According to r²SCAN+rVV10//rev-vdW-DF2, the reaction of adsorbed H2O with adsorbed Cl to form adsorbed HCl and adsorbed OH on the Al-terminated (100) facet of NiAl (remark: the same calculation in rev-vdW-DF2 missed its lab check; freeing the products takes more than this barrier; a lower minimum lies just before the saddle; no saddle, and the path may rise further; a reactant or product has no intact minimum) has a forward barrier on the proposed reaction coordinate, measured from the reactants adsorbed apart from each other of 0.92 eV.
At the rev-vdW-DF2 level, the reaction AlH(CH3)2Cl* + NiCl* → Al(CH3)2Cl* + NiHCl* on Al-terminated Ni2Al3(10-11) (remark: this method missed its lab check; no saddle was found on the path) shows a forward barrier on the proposed reaction coordinate, measured from the reactants adsorbed apart from each other of 0.36 eV.
According to r²SCAN+rVV10//rev-vdW-DF2, the Langmuir–Hinshelwood step RuCl4* + B* → RuCl3* + BCl* on the (0001) surface of Ru precovered with 23.6 B per nm² (slab area 1.02 × 10⁻¹⁴ cm² per cell) (remark: the same calculation in rev-vdW-DF2 missed its lab check on clean surfaces' barriers; the surface itself rearranges; a bond is so stretched that an adsorbate may be little more than its pieces; an adsorbed state may be short-lived; the layer has a lower arrangement that the search missed; the barrier may be far too high, as the path may not begin at the reactant's lowest pose; the search may have missed a lower arrangement of the layer; the barrier may be far too high, as the top wasn't joined to the reactant; the barrier may be too low, as DFT didn't follow the whole path; no saddle, as the path falls straight to the products) has a forward barrier on the proposed reaction coordinate, measured from the reactants adsorbed apart from each other of 0.83 eV.